According to DFT-r2SCAN, SnW2O8 (space group P2/c) has a r2SCAN-calculated ε_inf of 4.35. According to DFT-r2SCAN, CaCuSn (space group P63/mmc) has a density ρ of 5.46 g/cm³, an energy relative to competing phases of 57 meV/atom, a cohesive energy of 3.52 eV per atom and a density of states at the Fermi energy of 0.49 per eV per atom. According to r²SCAN+rVV10, monoclinic As2Te3 has a formation energy from the elements of -0.01 eV per atom. As measured, it has a formation enthalpy of -9 kcal/mol (298 K). According to Boltzmann equation in r²SCAN, Y2CrSbO7 (space group Imma) (remark: without scattering by spins) has a r2SCAN Boltzmann-transport lattice thermal conductivity anisotropy (highest/lowest direction) at room temperature of 1.21, a lattice thermal conductivity along the least conductive direction at room temperature (BTE, r2SCAN) of 3.46 W m⁻¹ K⁻¹ and a direction-averaged lattice contribution to the thermal conductivity at room temperature from Boltzmann transport theory at the r2SCAN level of 3.94 W m⁻¹ K⁻¹. At the r²SCAN+rVV10 level, a (0 1 0)-oriented Al2TeSe2 surface (space group Cc) shows a valence band maximum below the vacuum level of 5.80 eV. At the DFT-r2SCAN level, a (2 1 0)-oriented Sc2Zr2O7 surface (space group Fd-3m) (remark: perhaps lowered by a distortion) shows a surface energy per unit area of 0.79 J m⁻². At the DFT-r2SCAN level, a (1 0 0)-oriented Y4MgCo surface (space group F-43m) shows a surface energy per unit area of 1.07 J m⁻². According to DFT-r2SCAN, kagome Fe3Sn2 (space group R-3m) has a bulk modulus B of 81 GPa.